Computed values

| compound | symmetry | system | functional | bulk modulus [GPa] |
|---|---|---|---|---|
| LiTiPO | Pmma | - | PET-OMat-S (machine-learned potential) | 66 |
| Sc₃In₃HfSe₈ | R3̄m | - | BEEF-vdW | 34 |
| USn | P6₃/mmc | - | MACE-MPA-0 (machine-learned potential) | 79 |
| Pt3Rh3Al2 | Pmmm | - | DFT (PBEsol) | 250 |
| CrRh₄RuAl₂ | P4/mmm | - | SevenNet-l3i5 (machine-learned potential) | 202 |
| MgCu₂SiTe₄ | Amm2 | - | SevenNet-l3i5 (machine-learned potential) | 41 |
| Cs₂PdF₆ | Fm3̄m | same cell size and shape as Fr₂PdF₆ | PET-MAD-S 1.6 (machine-learned potential) | 18 |
| LiTiRhPb | F-43m | - | DFT (PBEsol) | 129 |
| PbTeO₃ | P2₁/c | - | MACE-MPA-0 (machine-learned potential) | 19 |
| Ta₃MoC₄ | I4/mmm | - | PET-MAD-S 1.6 (machine-learned potential) | 278 |
| LaCoAl6 | P4/mmm | - | HSE03 | 91 |
| Y2PdMn3Sn4 | P-4m2 | - | DFT (PBEsol) | 79 |
| ordered ZnTe₀.₅S₀.₂₅Se₀.₂₅ | Cm | - | PET-MAD-S 1.6 (machine-learned potential) | 55 |
| WTiSn2Se8 | C2/m | - | PET-OMAD-S (machine-learned potential) | 31 |
| RhZn₇ | Fm3̄m | same cell size and shape as RhPd₇ | DFT (PBEsol) | 91 |
| BaLi₄P₂ | R3̄m | - | PET-OMat-S (machine-learned potential) | 39 |
| Co₄NiCu | P6̄ | - | DFT (r2SCAN) | 211 |
| Rh₃GaC | Pm3̄m | - | DFT (PBEsol) | 248 |
| V₃CAs | Cmcm | - | DFT (PBEsol) | 209 |
| Na₂SrBe₂F₈ | R3̄m | - | SevenNet-0+D3(BJ) (machine-learned potential) | 54 |
| CrTiSiC₃ | P3m1 | - | DFT (r2SCAN) | 188 |
| Cr6InP | Pm-3 | on the lattice of Cr6AlP | DFT (PBEsol) | 307 |
| HgGeSe | P3m1 | - | rev-vdW-DF2 | 19 |
| ordered In₀.₂₅Ga₀.₇₅Te₀.₅Se₀.₅ | Cm | - | PET-OMat-S+D3(BJ) (machine-learned potential) | 27 |